Computed values

transition-state theory on optB88-vdW//r²SCAN+rVV10 (no better than guessing on published processes) predicts that the initial uptake of MoOCl4 after the inhibitor (dimethylamino)trimethylsilane (100 Pa; a layer with a one-molecule gap in each cell wherever it stays) on bare TiN(100) surface versus an amorphous SiO2 surface with 4.1 OH per nm² (precursor pressure of 10 Pa) (remark: r2SCAN+rVV10 missed its lab check on sticking probabilities; first steps on ideal surfaces, not a film's selectivity; one patch of a glass that a learned potential made; the slab has a lower form; this approach missed its lab check on selectivity) has a log10(rate on TiN(100) / rate on SiO2) at 250 °C of 6.2.